DFT results

1. Ti$_{5}$Pt$_{6}$W (space group Cmmm): PET-OMat-S (machine-learned potential) modulus of rigidity (Hill average) 91.41 GPa, E$_{Hill}$ 237.8 GPa, Poisson's ratio from the Hill-averaged bulk and shear moduli 0.301, polycrystalline longitudinal sound velocity 4.753 km s⁻¹, polycrystalline transverse sound velocity 2.536 km s⁻¹, Debye characteristic temperature from elastic data 338.2 K
2. Pb4N2BrI (space group R-3m): MACE-MPA-0 (machine-learned potential) modulus of rigidity (Hill average) 14.41 GPa, E$_{Hill}$ 39.37 GPa, elastic stiffness coefficient c$_{11}$ 66.33 GPa, elastic stiffness coefficient c$_{12}$ 32.72 GPa, elastic stiffness coefficient c$_{13}$ 41.65 GPa, elastic stiffness coefficient c$_{33}$ 83.89 GPa
3. Ni$_{2}$TiHfSi$_{2}$ (space group Amm2): SevenNet-l3i5 (machine-learned potential) (remark: doubtful: it relaxed to a cell whose proportions differ from the given one's by over 8%) modulus of rigidity (Hill average) 40.33 GPa, E$_{Hill}$ 112.0 GPa, Poisson's ratio from the Hill-averaged bulk and shear moduli 0.388, polycrystalline longitudinal sound velocity 5.362 km s⁻¹, polycrystalline transverse sound velocity 2.293 km s⁻¹, Debye characteristic temperature from elastic data 316.9 K
4. Mo$_{5}$TaTi (space group Fmm2): EAM (force field) modulus of rigidity (Hill average) 97.23 GPa, E$_{Hill}$ 254.6 GPa, Poisson's ratio from the Hill-averaged bulk and shear moduli 0.309, polycrystalline longitudinal sound velocity 5.818 km s⁻¹, polycrystalline transverse sound velocity 3.057 km s⁻¹, Debye characteristic temperature from elastic data 402.6 K
5. Al$_{2}$Ni$_{5}$U (space group I4/mmm): MACE-MPA-0 (machine-learned potential) modulus of rigidity (Hill average) 38.27 GPa, E$_{Hill}$ 106.0 GPa, elastic stiffness coefficient c$_{11}$ 229.3 GPa, elastic stiffness coefficient c$_{12}$ 78.78 GPa, elastic stiffness coefficient c$_{13}$ 141.8 GPa, elastic stiffness coefficient c$_{33}$ 197.8 GPa
6. Zn$_{4}$N (space group Pm-3m): PET-OMAD-S (machine-learned potential) modulus of rigidity (Hill average) 17.26 GPa, E$_{Hill}$ 48.93 GPa, elastic stiffness coefficient c$_{11}$ 119.5 GPa, elastic stiffness coefficient c$_{12}$ 88.36 GPa, elastic stiffness coefficient c$_{44}$ 18.50 GPa, Poisson's ratio from the Hill-averaged bulk and shear moduli 0.417
7. LiNi$_{2}$Mn (space group Fm-3m), same cell size and shape as MnPd$_{2}$Li: MACE-MPA-0 (machine-learned potential) modulus of rigidity (Hill average) 24.45 GPa, E$_{Hill}$ 60.06 GPa, elastic stiffness coefficient c$_{11}$ 46.69 GPa, elastic stiffness coefficient c$_{12}$ 31.97 GPa, elastic stiffness coefficient c$_{44}$ 51.35 GPa, Poisson's ratio from the Hill-averaged bulk and shear moduli 0.229
8. Ta5Cr3 (space group P4/mmm): PET-OMat-S (machine-learned potential) modulus of rigidity (Hill average) 57.64 GPa, E$_{Hill}$ 158.2 GPa, elastic stiffness coefficient c$_{11}$ 328.4 GPa, elastic stiffness coefficient c$_{12}$ 147.0 GPa, elastic stiffness coefficient c$_{13}$ 146.2 GPa, elastic stiffness coefficient c$_{33}$ 323.4 GPa
9. ZnLaPO (space group R-3m): MACE-MPA-0 (machine-learned potential) modulus of rigidity (Hill average) 48.49 GPa, E$_{Hill}$ 125.8 GPa, elastic stiffness coefficient c$_{11}$ 162.0 GPa, elastic stiffness coefficient c$_{12}$ 72.52 GPa, elastic stiffness coefficient c$_{13}$ 65.62 GPa, elastic stiffness coefficient c$_{33}$ 203.8 GPa
10. Al$_{2}$PtTi (space group P2$_{1}$/m): PET-OMat-S (machine-learned potential) modulus of rigidity (Hill average) 61.40 GPa, E$_{Hill}$ 160.4 GPa, Poisson's ratio from the Hill-averaged bulk and shear moduli 0.306, polycrystalline longitudinal sound velocity 5.243 km s⁻¹, polycrystalline transverse sound velocity 2.772 km s⁻¹, Debye characteristic temperature from elastic data 370.6 K
11. Al$_{3}$NiCu$_{2}$ (space group P4/mmm): PET-OMat-S (machine-learned potential) modulus of rigidity (Hill average) 41.60 GPa, E$_{Hill}$ 113.0 GPa, elastic stiffness coefficient c$_{11}$ 148.5 GPa, elastic stiffness coefficient c$_{12}$ 125.0 GPa, elastic stiffness coefficient c$_{13}$ 122.9 GPa, elastic stiffness coefficient c$_{33}$ 152.4 GPa
12. Ti$_{2}$LaKO$_{6}$ (space group P4/mmm): MACE-MPA-0 (machine-learned potential) modulus of rigidity (Hill average) 98.07 GPa, E$_{Hill}$ 249.2 GPa, elastic stiffness coefficient c$_{11}$ 307.5 GPa, elastic stiffness coefficient c$_{12}$ 103.9 GPa, elastic stiffness coefficient c$_{13}$ 122.2 GPa, elastic stiffness coefficient c$_{33}$ 320.4 GPa
13. V$_{4}$WTa$_{5}$ (space group P4/mmm): MACE-MPA-0 (machine-learned potential) modulus of rigidity (Hill average) 49.49 GPa, E$_{Hill}$ 136.9 GPa, elastic stiffness coefficient c$_{11}$ 304.6 GPa, elastic stiffness coefficient c$_{12}$ 140.2 GPa, elastic stiffness coefficient c$_{13}$ 143.2 GPa, elastic stiffness coefficient c$_{33}$ 294.5 GPa
14. WPO$_{4}$F (space group C2/c): PET-OMat-S (machine-learned potential) modulus of rigidity (Hill average) 23.50 GPa, E$_{Hill}$ 61.59 GPa, Poisson's ratio from the Hill-averaged bulk and shear moduli 0.310, polycrystalline longitudinal sound velocity 4.162 km s⁻¹, polycrystalline transverse sound velocity 2.183 km s⁻¹, Debye characteristic temperature from elastic data 299.3 K
15. Ni$_{5}$CrP (space group P4/mmm): MACE-MPA-0 (machine-learned potential) modulus of rigidity (Hill average) 83.66 GPa, E$_{Hill}$ 218.7 GPa, elastic stiffness coefficient c$_{11}$ 276.0 GPa, elastic stiffness coefficient c$_{12}$ 149.5 GPa, elastic stiffness coefficient c$_{13}$ 144.8 GPa, elastic stiffness coefficient c$_{33}$ 273.4 GPa
16. BiInO$_{4}$ (space group Cmcm): hybrid DFT (HSE06) (remark: doubtful: the cell is unstable against strain in DFT) modulus of rigidity (Hill average) 16.16 GPa, E$_{Hill}$ 44.44 GPa, Poisson's ratio from the Hill-averaged bulk and shear moduli 0.375, polycrystalline longitudinal sound velocity 3.406 km s⁻¹, polycrystalline transverse sound velocity 1.522 km s⁻¹, Debye characteristic temperature from elastic data 205.5 K